DFT results

Task: estimate the SG4 result for La2Au2Zn4InGa [C222, no. 21].
Answer: volume 20.1 Å³/atom

Q: What does B3PW91 give for CuSbTe [C2/c, no. 15] (on the lattice of AuSbTe)?
A: The theoretical band gap is 0.95 eV.

Task: estimate the PBEsol result for In2AlGaAs2Sb2 [Pm, no. 6] (+3% biaxial strain in the (001) plane).
Answer: energy relative to the unstrained cell 15.53 meV/atom and mean in-plane stress, positive in tension 2.922 GPa

Task: estimate the TM result for HfRuCuSi2 [I-4m2, no. 119] (+1.5% biaxial strain in the (001) plane).
Answer: volume 14.5 Å³/atom

Task: estimate the HSE06 result for AuCu4Pd [F-43m, no. 216].
Answer: theoretical band gap 0.00 eV

Q: What does PBEsol give for Hf2Zr3MoN6 [P-62m]?
A: The elastic constant C33 is 557.4 GPa, the elastic constant C44 is 117.2 GPa, the Poisson's ratio (Hill average) is 0.269, the longitudinal speed of sound in a polycrystal is 6.976 km/s, the transverse speed of sound in a polycrystal is 3.925 km/s and the elastic Debye temperature is 579.6 K.

Task: estimate the HSE06 result for Ti2TaAl3 [Cmmm, no. 65].
Answer: density of states within about 0.2 eV of the Fermi level 0.480 states/eV per atom

Q: What does PET-OMat-S (machine-learned potential) give for PdTe2 [Pnnm, no. 58] (on the lattice of NiTe2)?
A: The lowest optical phonon at the zone centre (negative if imaginary) is 38.31 cm⁻¹.